DFT results

cleavage of the S(O)H–O bond in gas-phase HSO2 was studied in PBE0-D3(BJ)//ωB97X-D3(BJ) (remark: not checked against measurements), where its bond dissociation energy at 0 K equals 3.81 eV.
Within r2SCAN+rVV10, indium-doped wurtzite Al0.67Sc0.33N (2.08% of cation sites) (zero pressure, one Al31Sc16InN48 SQS) (remark: not checked against measurements) is found to have a lattice constant a of 3.269 Å and a lattice constant c of 5.014 Å.
Within r2SCAN ΔSCF on r2SCAN+rVV10 geometries, a Cl atom (bonded to Al and 2 Ni of the surface) of reacted SiMeCl3 (split into CH3Cl2Si (on Ni) and Cl (on Al and Ni)) on bare NiAl(110) (coverage 1.08 per nm²) (remark: not checked against measurements; other products may be lower) is found to have a core-level Cl 2p3/2 binding-energy shift (relative to Cl bonded to Si in gaseous SiMeCl3, after adding the adsorbate-free surface's work function) of -2.55 eV, an initial-state part of the Cl 2p3/2 shift (relative to Cl bonded to Si in gaseous SiMeCl3, after adding the adsorbate-free surface's work function) of 0.73 eV and a final-state (screening) part of the Cl 2p3/2 shift (relative to Cl bonded to Si in gaseous SiMeCl3, after adding the adsorbate-free surface's work function) of -3.28 eV.
Within DFT-LDA, Zn-Zr co-doped wurtzite AlN with 8.33% Zn and 8.33% Zr on the cation sites ((0001) film, equibiaxial strain +1%, one SQS realization, cell contents Al40Zn4Zr4N48) (remark: not checked against measurements) is found to have a lattice constant a of 3.178 Å and a lattice constant c of 4.933 Å.
Within transition-state theory on r2SCAN+rVV10, the reaction C3H9Si* + H2 → C3H10Si + H* at a full inhibitor layer of (diethylamino)trimethylsilane (bound by SiMe3(NEt2) + H* → SiC3H9* + C4H11N; 0.7 per nm²) on methyl-functionalized amorphous SiO2 (model of SiOCH) with 2.8 Si-CH3/nm² and 1.4 OH/nm² (1.45 nm² slab cell, gas phase at 10 Pa) (remark: this method missed its lab check on layers' densities and losses; one patch of a glass that a learned potential made; the slab may have a lower form) is found to have a Arrhenius activation energy of the reaction from the adsorbed state (250 °C) of 2.59 eV, a log10 of the prefactor of the reaction from the adsorbed state in s⁻¹ (250 °C) of 10.5, a log10 of the rate constant of the reaction from the adsorbed state in s⁻¹ (250 °C) of -14.5, a log10 of the reverse rate constant in s⁻¹ (250 °C) of -2.9, a Arrhenius activation energy of desorption of the gaseous product (250 °C) of 0.35 eV and a log10 of the prefactor of desorption of the gaseous product in s⁻¹ (250 °C) of 15.7.
Co replacing Hf in monoclinic HfO2 [P21/c, monoclinic] (charge 0, spin 5/2, about C1 symmetry, nucleus: O with 1 Co at 2.06 Å and 3 Hf at 2.12 to 2.22 Å, 2.06 Å from the atom with the most spin) was studied in r2SCAN on HSE06 geometries (remark: a lower, rearranged state exists; in a test radical the isotropic part was over 25% off the all-electron value), where its isotropic ¹⁷O hyperfine coupling a equals -11.7 MHz and its axial ¹⁷O hyperfine coupling b (A∥ = a + 2b) equals -3.00 MHz.
the C atom at the coherent Ir/Ru interface with Ir(111) ∥ Ru(0001) (one solute per 0.77 nm² of interface, lattice-matched at 1:1 surface cells with a 0° twist, mismatch strain of 0.5% and 0.5% taken up by Ru) was studied in r2SCAN meta-GGA (remark: this method missed its lab check; an idealized interface, with no sites tried inside the Ru; the conductor would break within itself first), where its Rice-Wang change in the work of separation per solute atom (negative if embrittling) (solute on the Ir fracture surface) equals -1.85 eV and its change in the work of separation per area (solute on the Ir fracture surface) equals -0.39 J/m².
the third transition state in the aqueous cleavage of the Sb-O bond of Sb(OH)2-OSb(OH)2 (a cluster model of the native oxide of a III-V compound of Sb) by acid hydrolysis with H3O⁺ (3 further explicit waters, etchant at 1 mol/L, associative path; at this point: H transfer) was studied in B3LYP-D4/C-PCM, where its Sb-O distance (bond to the leaving group) equals 2.559 Å and its magnitude of the imaginary frequency equals 682 cm-1.
An ordered monolayer of the phosphonic acid C10H6F17O3P (R-PO(OH)2 → RPO3H* + H*, R = 1H,1H,2H,2H-perfluorodecyl, H* on a surface anion) on bare monoclinic ZrO2(-111) substrate (2.25 molecules per square nanometre, with 1 in the computational cell) was studied in rev-vdW-DF2 (remark: this kind of calculation missed its lab check; such tilts were far too large; protons moved, so the layer isn't quite the equation's product), where its tilt of the tails from the surface normal equals 57 degrees.
The reaction Si-O + HF → Si-F + H-O of one molecule with one Si-O bond in carbon-doped oxide (SiCOH) with two CH3 for every three Si (amorphous Si27C18O45H54 model) (in the product state for one 1.64 Å bond selected for its low-energy transition state, attacked Si coordinated to 3 O and 1 C, leaving O to 2 Si at 127° to that bond) was studied in r2SCAN+rVV10 (remark: the glass is a bond-switching model), where its Bader charge of the attacked Si equals 3.16 e, its Bader charge of the leaving O equals -1.49 e, its Bader charge of the molecule's F equals -0.86 e and its Bader charge of the transferred H equals 0.68 e.
anatase TiO2:Ga,Cl (1 Ga replacing Ti, 1 Cl replacing O, 16-formula-unit cell) (most favorable arrangement found, P1 symmetry, no external stress, a ≤ b in the ideal anatase frame) was studied in r2SCAN+rVV10 (remark: not checked against measurements; the cell is polar, so this may be a frozen ferroelectric's response; includes local shifts around the defects), where its ionic polarization from formal charges equals 3.8 μC/cm².
MgAgAs-type PbAuY (r2SCAN lattice parameters and atomic positions) was studied in PBEsol + Boltzmann transport with a constant mean free path (remark: the same calculation in r2SCAN missed its lab check; its Fermi surface is small, so slight doping could change this greatly; it has a gap, or nearly one, in some functional, so may be no metal; the mean Hall coefficient's sign depends on the scattering that is assumed), where its ordinary weak-field Hall coefficient at 295 K (negative if electron-like) equals -79.0 ×10⁻¹⁰ m³/C.
the gas-phase reaction Hf(NMe2)4(thf) → Hf(NMe2)4 + THF (thf: tetrahydrofuran) was studied in ωB97M(2)//PBE0-D3(BJ) (remark: not checked against measurements), where its bond dissociation enthalpy at 298 K equals 55.0 kJ/mol.
the aqueous cleavage of the Si-N bond of Si(NH2)3-N(CH3)SiH3 (a cluster model of SiCN) by HF2⁻ (3 further explicit waters, etchant at 1 mol/L, associative path) was studied in ωB97M-V/C-PCM//B3LYP-D4 (remark: this method missed its lab check), where its Gibbs energy of the reactant complex relative to the separated reactants (25 °C) equals 40.6 kJ/mol, its Gibbs energy of the first transition state relative to the separated reactants (Si-F forms, 25 °C) equals 57.5 kJ/mol, its Gibbs energy of the first intermediate relative to the separated reactants (adduct, 25 °C) equals -2.1 kJ/mol, its Gibbs energy of the second intermediate relative to the separated reactants (adduct, 25 °C) equals 63.8 kJ/mol, its Gibbs energy of the third intermediate relative to the separated reactants (adduct, 25 °C) equals 16.6 kJ/mol and its Gibbs energy of the fourth transition state relative to the separated reactants (Si-N breaks, 25 °C) equals 29.0 kJ/mol.
Within PBE0-D3(BJ)//ωB97X-D3(BJ), the gas-phase dissociative electron attachment e⁻ + RuCp(SiH3)(CO)2 → RuCp(CO)2⁻ + SiH3 (remark: not checked against measurements) is found to have a thermochemical threshold energy at 0 K of 1.28 eV.
Within DFT (PBEsol), substitutional Hf on the Ir site at the 1/2⟨110⟩ 60° dislocation in Ir [Fm-3m, cubic] (slip vector 1/2⟨110⟩ on (111), line sense along ⟨110⟩, one defect per 8.1 Å of dislocation length) (remark: the same calculation in r2SCAN missed its lab check in other metals) is found to have a binding energy to the dislocation (positive if they attract) of 0.97 eV.
Within r2SCAN-D4/SMD//B3LYP-D4, the aqueous oxidation of the Ge-H bond of GeH(GeH3)2-H (a cluster model of germanium) by HO2⁻ (2 further explicit waters, etchant at 1 mol/L, one-step oxidation) (remark: this method missed its lab check; B3LYP-D4 and ωB97M-V disagree, so the saddle may be misplaced; ωB97M-V's barriers for Ge and SiGe are far above those from measured etch rates) is found to have a Gibbs energy barrier at 25 °C (largest rise from the reactants or any minimum reached first) of 83.2 kJ/mol and a log10 of the Eyring rate per bond in s⁻¹ (25 °C, 1 mol/L of etchant) of -1.8.
An O atom (bonded to 2 In and 2 Zn; 3.14 Å from the defect) at an O vacancy (charge +2; the missing O was bonded to 3 In and 1 Zn; nearest metals In at 2.3 Å, In at 2.7 Å, Zn at 2.7 Å, In at 2.8 Å and In at 3.4 Å) in amorphous In-Ga-Zn oxide (In:Ga:Zn = 5:1:3) was studied in LAK on r2SCAN geometries (remark: such values missed their lab check; a learned potential made the glass; includes a lasting rearrangement of the glass), where its quadrupole coupling C_Q of ¹⁷O equals 2.81 MHz.
Within r2SCAN+rVV10, the reaction Si-C + H2 → Si-H + H-C of one molecule with one Si-C bond in Si40O40N18C10H14 model of amorphous SiOCN with 11 at.% hydrogen (single site chosen for a low-energy product: bond length 1.98 Å, Si under attack with 3 O and 1 C neighbors, departing C with 2 H and 2 Si neighbors and angles to the bond of 101°, 102° and 140°) (remark: not checked against measurements; the glass is a bond-switching model) is found to have an energy of the molecule beside the bond before it reacts (relative to the free gas and the empty glass) of -0.13 eV.
Within rev-vdW-DF2, C2H2 adsorbed on Ni/Si-terminated NiSi(010) (axes b < a < c) is found to have a shortest bond from adsorbate C to surface Si of 1.86 Å, a shortest bond from adsorbate C to surface Ni of 2.17 Å, a C-H bond length within the adsorbate of 1.10 Å and a C-C bond length within the adsorbate of 1.39 Å.
Within ωB97M-V//r2SCAN+rVV10, the reaction Hf* + 4 F* + 3 Hhfac(g) → Hf vacancy + HfF(hfac)3(g) + 3 HF(g) at a top Hf atom (originally bonded to already come out onto the surface, 6.3 Å from its site, and has 6 F) on fluorinated m-HfO2(-111) with 18.3 F/nm² (surface: rebuilt, cell area: 1.31 nm²) (remark: r2SCAN+rVV10 missed its lab check on which materials etch; the surface has many rebuilt forms, and lower ones may exist; the surface is metastable, as it has a lower form) is found to have an overall reaction energy per atom removed of 2.18 eV.
perovskite LaAlO3 ((001) film at +1% biaxial strain, space group Imma) was studied in DD-PBE0 on r2SCAN+rVV10 geometries (remark: not checked against measurements), where its calculated band gap equals 5.4 eV.
Within r2SCAN meta-GGA, Co replacing B in BN [F-43m, cubic] is found to have a unpaired electrons (charge +2) of 0.0, a unpaired electrons (charge +1) of 1, a unpaired electrons (charge 0) of 2, a unpaired electrons (charge -1) of 3, a local moment on the Co atom (charge +1, in its PAW sphere) of 0.75 μB and a local moment on the Co atom (charge 0, in its PAW sphere) of 1.53 μB.
Within r2SCAN-D4//ωB97X-D3(BJ), the loss of CF3 from W(CF3)Cl5 to give WCl5 in the gas phase (remark: not checked against measurements) is found to have a bond dissociation energy at 0 K of 1.00 eV.
Li-V co-doped wurtzite AlN with 4.17% Li and 4.17% V on the cation sites (zero pressure, one Al44Li2V2N48 SQS) was studied in r2SCAN+rVV10, where its static permittivity perpendicular to c (at fixed strain) equals 8.57 and its static permittivity along c (at fixed strain) equals 10.58.
Within transition-state theory on HSE06-D3(BJ)//r2SCAN+rVV10, the reaction RuCp2 → C10H9Ru* + H* (by C-H scission, and then H2O leaves to the gas, taking the surface's OH with it; RuCp2 = bis(cyclopentadienyl)ruthenium) on wurtzite CoO(0001) with 5.7 bridging OH per nm² (a model of cobalt's native oxide) (1.40 nm² cell, gas at 10 Pa) (remark: r2SCAN+rVV10 missed its lab check on sticking probabilities; a higher saddle may lie on the way; an unconfirmed saddle; an upper limit; from a constrained structure, not a true saddle) is found to have a log10 of the net rate per site in s⁻¹, ignoring competing reactions (150 °C) of -3.1, a log10 of the net rate per site in s⁻¹, ignoring competing reactions (250 °C) of -1.8, a log10 of the net rate per site in s⁻¹, ignoring competing reactions (350 °C) of -1.0 and a log10 of the net rate per site in s⁻¹, ignoring competing reactions (450 °C) of -0.4.
Within r2SCAN+rVV10, a Hf atom (bonded to 10 C and 2 Cl, and to 2 Mo of the surface) of intact adsorbed HfCp2Cl2 on pristine Mo(110) (at a coverage of 0.89/nm²) (remark: at best metastable, as a reacted form is lower) is found to have a shortest bond length Hf-C of 2.50 Å, a longest bond length Hf-C of 2.56 Å, a bond length Hf-Cl of 2.69 Å, a shortest bond length Hf-Mo (to the surface) of 3.22 Å, a longest bond length Hf-Mo (to the surface) of 3.25 Å and a height above the adsorbate-free surface's top heavy atom of 3.0 Å.
Within HISS, a near-interface dangling-bond defect on a Si atom bonded to three O atoms, in SiO2 on (001) silicon (model 2) (2.6 Å into the amorphous SiO2 from interface 1, total charge 0, reaction: among the atoms of Si• + HCl, a step that breaks H-Cl and Si-H and forms Si-H and Si-Cl) (remark: one path at one site in one model; the dangling bond's spin starts on another atom; not checked against measurements) is found to have an energy of the initial state relative to the neutral dangling bond alone and HCl in the gas of -0.37 eV, an energy of the final state relative to the neutral dangling bond alone and HCl in the gas of -0.13 eV and a reaction energy from separated reactants to separated products of -0.14 eV.
the gas-phase dissociation WF5(NHtBu)⁻ → WF4(NHtBu)⁻ + F was studied in ωB97M-V//ωB97X-D3(BJ) (remark: not checked against measurements), where its dissociation energy at 0 K equals 5.44 eV.
The single Shockley fault with Zhdanov notation (3,1) on (0001) in SiC [P63mc, hexagonal] (4H polytype, Zhdanov notation read towards the Si face, 3% tensile strain normal to the plane, work against the constant normal stress included) was studied in PBEsol on r2SCAN geometries (remark: not checked against measurements), where its fault energy equals 15.1 mJ/m².
Within HSE06 on r2SCAN+rVV10 geometries, polar o-HfO2 with 6.25% of the cations replaced by Sc and 1.56% of the O sites left vacant as compensation ((111) film, equibiaxial strain 0%, one SQS realization, cell contents Hf30Sc2O63) (remark: not checked against measurements) is found to have a calculated band gap (counting any defect levels) of 5.1 eV.
A free-standing [110] NW (diameter 0.8 nm) of AlRu [Pm-3m, cubic] (16-atom Al8Ru8 repeat unit, axial transport at 300 K) was studied in PBEsol on rescaled r2SCAN geometries (remark: not checked against measurements), where its ballistic conductance (Fermi level shifted by -0.2 eV) equals 5.48 G₀, its ballistic conductance (Fermi level shifted by -0.1 eV) equals 6.73 G₀, its ballistic conductance (Fermi level shifted by +0.1 eV) equals 7.11 G₀ and its ballistic conductance (Fermi level shifted by +0.2 eV) equals 6.28 G₀.